With r²SCAN, we obtain for monoclinic Mg18In11 [Cm] a Mg–In nearest-neighbor distance of 2.85 angstrom and a NN Mg–Mg separation of 2.98 angstrom.

With r²SCAN, we obtain for monoclinic Hf2Ni3Cu2 [C2/m] a NN Ni–Ni separation of 2.38 angstrom, a Ni–Cu nearest-neighbor distance of 2.42 angstrom and a Hf–Ni nearest-neighbor distance of 2.54 angstrom.

Calculations on tetragonal Hf3Mn2In [P4/mmm] with r²SCAN yield a Hf–Mn nearest-neighbor distance of 2.67 angstrom and a Hf–In nearest-neighbor distance of 3.08 angstrom.

With r²SCAN+U+rVV10, we obtain for monoclinic In2CrF6 [C2/m] a Cr–F nearest-neighbor distance of 1.90 angstrom and an In–F nearest-neighbor distance of 2.15 angstrom.